DFT results

Within r²SCAN, an Na-atom interstitial in amorphous SiCN:H film material with hydrogen concentration of 39 at.% (total charge +1, sample mean over the set of cells) (remark: not checked against measurements; the glass is a bond-switching model) is found to have a barrier to migrate 10 Å from its lowest site of 0.85 eV.
Within PBEsol on r2SCAN geometries, interstitial Mo in a-SiOₓ with stoichiometry parameter x = 1.5 (total charge +1, sample mean over the set of cells) (remark: not checked against measurements; the glass is a bond-switching model; an electronic state is unsure; a saddle is unconfirmed) is found to have a barrier to migrate 10 Å from its lowest site of 2.20 eV.
Within r2SCAN+rVV10 on r2SCAN geometries, an excess Al atom in borophosphosilicate glass with B/Si = 3/14 and P/Si = 2/14 (total charge +1, sample mean over the set of cells) (remark: not checked against measurements; the glass is a bond-switching model) is found to have a barrier to migrate 10 Å from its lowest site of 4.82 eV.
an extra Sn atom in amorphous Al2O3 (charge +2, mean over cells) was studied in r²SCAN (remark: not checked against measurements; a learned potential made the glass; a lower path may be missing), where its barrier to migrate 10 Å from its lowest site equals 4.57 eV.